Computed values

Formula & Symmetry & Method & Remark & Formation energy [eV per atom] \\
\hline
TiPd2Co & P4/mmm & MACE-MPA-0 (machine-learned potential) & - & -0.5 \\
Ag1 Au3 In2 Sn3 & P3m1, #156 & DFT-LDA & doubtful: it includes the strain energy of another functional's geometry & -0.2 \\
Ca1 P1 S3 & R$\bar{3}$, #148 & DFT-LDA & doubtful: it includes the strain energy of another functional's geometry & -1.2 \\
Co2 Ge2 Pd1 Pt1 & Amm2, #38 & DFT (PBEsol) & - & -0.2 \\
C1 Si1 Ti3 & Pm$\bar{3}$m, #221 & OFR2 & - & -0.6 \\
Ag3AuZn2O8 & P-1 & MACE-MPA-0 (machine-learned potential) & - & -0.5 \\
C1 Ca1 Sc2 Sn1 & P4/mmm, #123 & DFT (PBEsol) & - & -0.6 \\
Hg1 Mn2 S2 Te1 & Imm2, #44 & vdW-DF & not the ground state; doubtful: it includes the strain energy of another functional's geometry & -0.4 \\